DFT results

Task: estimate the r²SCAN result for a neutral missing indium atom in InAl7N8 [Cm] (In-rich growth conditions).
Answer: E_form 5.7 eV

Q: What does r²SCAN give for a dilute Al impurity in Zr6CoGa2 [P-62m] (remark: it replaces Ga)?
A: The E_sol at the solubility limit is 0.02 eV and the volume change of the host lattice is 1.5 Å³ per solute atom.

Task: estimate the r²SCAN result for a neutral C vacancy in rock-salt HfC [Fm-3m] (C-rich).
Answer: E_form 1.5 eV

Task: estimate the r2SCAN+rVV10 with HSE06 band edges result for N on Se's site in Ba3InSe4Br [I4/mcm].
Answer: E_ZPL (electron capture, initial charge 0) 1.92 eV, d_FC (electron capture, initial charge state 0) 0.71 eV, avg. phonon energy (e⁻ capture at q = 0) 19 meV, lower bound on the Huang–Rhys factor S for electron capture in charge state 0 37.3, classical NMP barrier (e⁻ capture, initial charge state 0) 0.52 eV and luminescence band maximum for radiative capture of an electron by the defect with charge 0 1.21 eV

Task: estimate the r²SCAN result for a (011)-oriented surface of Ba10Cu5O17 [P-1] (top layer Ba5O5, then Cu5O7).
Answer: outward displacement of the outermost Ba atoms relative to the slab centre 0.01 Å and outward displacement of the outermost O atoms relative to the slab centre -0.03 Å

Q: What does r²SCAN give for a random alloy of Y3Ru0.75Rh0.25 [Pnma]?
A: The mean nearest-neighbour Y–Ru distance is 2.95 Å and the mean nearest-neighbour Y–Rh distance is 2.97 Å.

Task: estimate the HSE06 result for a (01-1)-oriented surface of Sb8Se3S9 [P-1] (top layer 2 S, then Se, from the bulk band edges).
Answer: electron affinity 4.5 eV

Task: estimate the r²SCAN result for a (20-1)-oriented surface of Ti2FeSi2 [C2/m] (top layer Ti, then Si, Ti and Si).
Answer: work function Φ 3.9 eV

Task: estimate the HSE06 result for a substitutional nitrogen impurity at the oxygen site next to a substitutional niobium impurity at the hafnium site in baddeleyite-type HfO2 (remark: the host may rearrange around N_O–Nb_Hf(+4)).
Answer: total magnetization for charge state q = +4 0 Bohr magnetons

Q: What does r²SCAN give for a (0001)-oriented surface of NiIrF6 [P-31c] (top layer half a plane of Ni, then 3 F)?
A: The site-projected magnetic moment of the outermost Ni atoms is 1.69 Bohr magnetons and the site-projected magnetic moment of the outermost Ir atoms is 0.48 Bohr magnetons.

Task: estimate the r2SCAN+rVV10 with HSE06 band edges result for a substitutional vanadium impurity at the niobium site in sulvanite-type Cu3NbTe4.
Answer: ZPL (h⁺ capture at q = -1) 1.32 eV, Franck–Condon relaxation energy on hole trapping by the -1 charge state 0.06 eV, E_em (radiative h⁺ capture, initial charge -1) 1.26 eV and spectral width of the emission at T = 300 K (h⁺ capture, initial q = -1) 0.13 eV

Task: estimate the r2SCAN with HSE06 band edges result for antisite magnesium on the cadmium sublattice in Mg2HgCdS4 [I-42m] (remark: further charges may be stable).
Answer: trap level E_t − E_v (2+/0) 0.05 eV and trap depth E_c − E_t (2+/0) 2.54 eV

Task: estimate the r2SCAN with HSE06 band edges result for a substitutional molybdenum impurity at the vanadium site in BaAg2MgV2O8 [P-3].
Answer: trap level E_t − E_v (+/0) 3.43 eV, trap depth E_c − E_t (+/0) 1.00 eV, trap level E_t − E_v (0/-) 3.76 eV and trap depth E_c − E_t (0/-) 0.67 eV

Task: estimate the r2SCAN+rVV10 result for a (110)-oriented surface of rocksalt LaS (top layer LaS, then LaS).
Answer: specific surface energy 1.3 J m⁻²

Task: estimate the r²SCAN result for a chemically disordered alloy of Co0.75Ru0.25 [P63/mmc].
Answer: V/N 12 Å3/atom

Q: What does r²SCAN give for a (001)-oriented surface of B27-TiB (top layer Ti, then B)?
A: The half the trace of the surface stress tensor (tensile positive) is 1.7 N/m.

Q: What does r2SCAN with HSE06 band edges give for Eu on Ca's site in Ba2CaTeO6 [Fm-3m] (remark: further charges may be stable)?
A: The number of singly occupied orbitals in the +1 charge state is 6, the number of singly occupied orbitals in the 0 charge state is 7 and the number of singly occupied orbitals in the -2 charge state is 7.

Q: What does HSE06 give for B on Si's site next to interstitial Na in α-quartz SiO2 [P3221] (remark: the host may rearrange around B_Si–Na_i(-2); some electrons of B_Si–Na_i(-2) may be the host's own)?
A: The metastable trap level E_t − E_v (-/2-) is 6.64 eV and the metastable trap depth E_c − E_t (-/2-) is 1.14 eV.

Q: What does r2SCAN with HSE06 band edges give for a gallium interstitial in GaVO4 [C2/m]?
A: The number of singly occupied orbitals in the +3 charge state is 0.00, the number of singly occupied orbitals in the +2 charge state is 1, the number of singly occupied orbitals in the +1 charge state is 0.00 and the number of singly occupied orbitals in the 0 charge state is 1.

Task: estimate the r2SCAN+U result for a (011)-oriented surface of AgCoPO4 [P-1] (top layer 2 O, then AgCoP).
Answer: site-projected magnetic moment of the outermost Co atoms 2.55 Bohr magnetons

Task: estimate the r2SCAN with HSE06 band edges result for antisite nitrogen on the antimony sublattice in wurtzite-derived Mg2SbN3.
Answer: emission bandwidth at 300 K for electron capture by a center of charge +1 0.58 eV

Q: What does r2SCAN+rVV10 with HSE06 band edges give for 3R-MoTe2 [R3m]?
A: The p-type doping limit above the VBM is -0.87 eV and the E_C − E_F at the n-type dopability limit is -0.63 eV.

Q: What does HSE06 give for a substitutional niobium impurity at the titanium site in rutile TiO2 [P42/mnm] (remark: further charges may be stable)?
A: The trap level E_t − E_v (+/0) is 3.07 eV and the trap depth E_c − E_t (+/0) is 0.33 eV.
As measured, TiO2 (phase not stated) has a defect level below the conduction band of 0.05 eV (for Nb, donor, approximate ionization energy).

Task: estimate the r²SCAN result for a neutral missing copper atom in Ba2Cu5F14 [C2/c] (Wyckoff position 8f (0.04, 0.36, 0.64), in the Cu-rich limit).
Answer: unrelaxed defect formation energy 5.29 eV